Q: What does r2SCAN give for the hydrogen–scandium complex (H_i–Sc_Mg) in periclase (MgO)?
A: The pairing energy for Sc_Mg¹⁺ + H_i¹⁺ ⇌ (Sc_Mg–H_i)²⁺ (positive = bound) is -0.36 eV and the pairing energy for Sc_Mg¹⁺ + H_i¹⁻ ⇌ (Sc_Mg–H_i)⁰ (positive = bound) is 1.39 eV.

Task: estimate the HSE06 result for Ge on Si's site next to interstitial O in diamond cubic Si [Fd-3m].
Answer: pairing energy for p-type limit, E_F = E_v (positive = bound) 0.00 eV, pairing energy for E_F = E_v + E_g/2 (positive = bound) 0.00 eV, pairing energy for n-type limit, E_F = E_c (positive = bound) 0.00 eV and pairing energy for neutral pair from neutral constituents (positive = bound) 0.00 eV

Task: estimate the HSE06 result for the hydrogen–yttrium complex (H_i–Y_Zr) in ordered Hf0.5Zr0.5O2 [Pc] (atomically ordered alloy).
Answer: pairing energy for Y_Zr⁰ + H_i¹⁺ ⇌ (Y_Zr–H_i)¹⁺ (positive = bound) 0.10 eV, pairing energy for Y_Zr¹⁻ + H_i¹⁺ ⇌ (Y_Zr–H_i)⁰ (positive = bound) 0.21 eV and pairing energy for Y_Zr¹⁻ + H_i¹⁻ ⇌ (Y_Zr–H_i)²⁻ (positive = bound) 0.17 eV

Task: estimate the r2SCAN result for the lanthanum–aluminum complex (La_Hf–Al_Hf) in polar orthorhombic HfO2 [Pca21] (remark: the host may rearrange around Al_Hf–La_Hf(+1); the host may rearrange around La_Hf(+1)).
Answer: pairing energy for Al_Hf⁰ + La_Hf¹⁺ ⇌ (Al_Hf–La_Hf)¹⁺ (positive = bound) 0.99 eV

Q: What does HSE06 give for the vacancy–vacancy complex (V_Zr–V_O) in monoclinic ZrO2 [P21/c] (remark: the host may rearrange around v_O–v_Zr(+2); a lower state of v_O–v_Zr(+2) may be missing; the host may rearrange around v_Zr(0); v_Zr can rearrange into a lower defect)?
A: The pairing energy for Fermi level at the host's own trapped hole's level (positive = bound) is 0.85 eV.

Task: estimate the HSE06 result for the nitrogen–fluorine complex (N_O–F_O) in anatase (TiO2) (remark: F_O–N_O(+6) has rearranged away from the named sites; F_O–N_O(+6) may not be converged).
Answer: pairing energy for F_O¹⁺ + N_O⁵⁺ ⇌ (F_O–N_O)⁶⁺ (positive = bound) -0.17 eV

Task: estimate the HSE06 result for the vacancy–oxygen complex (V_Ga–O_N) in wurtzite GaN.
Answer: pairing energy for p-type limit, E_F = E_v (positive = bound) 0.45 eV, pairing energy for E_F = E_v + E_g/2 (positive = bound) 1.92 eV, pairing energy for n-type limit, E_F = E_c (positive = bound) 2.52 eV and pairing energy for neutral pair from neutral constituents (positive = bound) 3.52 eV

Q: What does HSE06 give for the oxygen–phosphorus complex (O_i–P_Ge) in zinc-blende Si0.5Ge0.5 (atomically ordered alloy)?
A: The pairing energy for p-type limit, E_F = E_v (positive = bound) is 0.32 eV, the pairing energy for E_F = E_v + E_g/2 (positive = bound) is 0.32 eV, the pairing energy for n-type limit, E_F = E_c (positive = bound) is 0.63 eV and the pairing energy for neutral pair from neutral constituents (positive = bound) is 0.33 eV.

Q: What does HSE06 give for the zinc–aluminum complex (Zn_In–Al_In) in bixbyite In2O3?
A: The pairing energy for Al_In⁰ + Zn_In⁰ ⇌ (Al_In–Zn_In)⁰ (positive = bound) is 0.29 eV and the pairing energy for Al_In⁰ + Zn_In¹⁻ ⇌ (Al_In–Zn_In)¹⁻ (positive = bound) is 0.01 eV.

Q: What does r2SCAN give for In on Ga's site next to Mg on Ga's site in zinc-blende GaAs [F-43m]?
A: The pairing energy for In_Ga⁰ + Mg_Ga¹⁻ ⇌ (In_Ga–Mg_Ga)¹⁻ (positive = bound) is -0.01 eV.

Task: estimate the r2SCAN result for the copper–aluminum complex (Cu_i–Al_Si) in α-quartz SiO2 [P3221].
Answer: pairing energy for Al_Si¹⁻ + Cu_i²⁺ ⇌ (Al_Si–Cu_i)¹⁺ (positive = bound) 2.69 eV and pairing energy for Al_Si¹⁻ + Cu_i¹⁺ ⇌ (Al_Si–Cu_i)⁰ (positive = bound) 1.41 eV

Q: What does HSE06 give for C on B's site next to interstitial H in BN [F-43m]?
A: The pairing energy for C_B¹⁺ + H_i¹⁺ ⇌ (C_B–H_i)²⁺ (positive = bound) is -0.66 eV, the pairing energy for C_B¹⁺ + H_i⁰ ⇌ (C_B–H_i)¹⁺ (positive = bound) is 1.74 eV, the pairing energy for C_B¹⁺ + H_i¹⁻ ⇌ (C_B–H_i)⁰ (positive = bound) is 3.11 eV and the pairing energy for C_B¹⁻ + H_i¹⁻ ⇌ (C_B–H_i)²⁻ (positive = bound) is 2.18 eV.

Task: estimate the HSE06 result for the oxygen–carbon complex (O_i–C_N) in beta-Si3N4 [P63/m] (remark: the host may rearrange around C_N–O_i(-3); the host may rearrange around O_i(-2)).
Answer: pairing energy for C_N¹⁻ + O_i²⁻ ⇌ (C_N–O_i)³⁻ (positive = bound) -0.78 eV

Task: estimate the HSE06 result for the sulfur–indium complex (S_O–In_Ga) in monoclinic Ga2O3 (remark: In_Ga–S_O(+4) may not be converged; S_O(+4) may not be converged; the host may rearrange around S_O(+4)).
Answer: pairing energy for Fermi level at the host's own trapped hole's level (positive = bound) -0.17 eV

Q: What does r2SCAN give for the nitrogen–silicon complex (N_i–Si_Al) in wurtzite AlN (remark: the host may rearrange around Si_Al–N_i(-2))?
A: The pairing energy for Si_Al¹⁺ + N_i³⁻ ⇌ (Si_Al–N_i)²⁻ (positive = bound) is 2.02 eV.

Task: estimate the HSE06 result for Sc on Si's site next to a vacancy of C in 4H-SiC [P63mc].
Answer: pairing energy for Sc_Si¹⁻ + V_C²⁺ ⇌ (Sc_Si–V_C)¹⁺ (positive = bound) 2.52 eV, pairing energy for Sc_Si¹⁻ + V_C¹⁺ ⇌ (Sc_Si–V_C)⁰ (positive = bound) 2.65 eV, pairing energy for Sc_Si¹⁻ + V_C⁰ ⇌ (Sc_Si–V_C)¹⁻ (positive = bound) 2.37 eV and pairing energy for Sc_Si¹⁻ + V_C¹⁻ ⇌ (Sc_Si–V_C)²⁻ (positive = bound) 2.39 eV

Q: What does PBE0 give for the vacancy–zinc complex (V_Ga–Zn_Ga) in InGaZnO4 [P2/m] (atomically ordered alloy) (remark: the host may rearrange around Zn_Ga–v_Ga(-1); the host may rearrange around v_Ga(0); v_Ga can rearrange into a lower defect)?
A: The pairing energy for Zn_Ga¹⁻ + V_Ga⁰ ⇌ (Zn_Ga–V_Ga)¹⁻ (positive = bound) is 0.20 eV.

Q: What does HSE06 give for the vacancy–fluorine complex (V_O–F_O) in alpha-Al2O3 (remark: F_O–v_O(-2) has rearranged away from the named sites)?
A: The pairing energy for n-type limit, E_F = E_c (positive = bound) is 1.05 eV.

Q: What does HSE06 give for the sulfur–nitrogen complex (S_P–N_P) in 3C-GaP?
A: The pairing energy for N_P⁰ + S_P¹⁺ ⇌ (N_P–S_P)¹⁺ (positive = bound) is 0.02 eV.

Task: estimate the PBE0 result for the vacancy–strontium complex (V_La–Sr_La) in hexagonal La2O3 (remark: the host may rearrange around Sr_La–v_La(0); the host may rearrange around v_La(0)).
Answer: pairing energy for Sr_La⁰ + V_La⁰ ⇌ (Sr_La–V_La)⁰ (positive = bound) 1.22 eV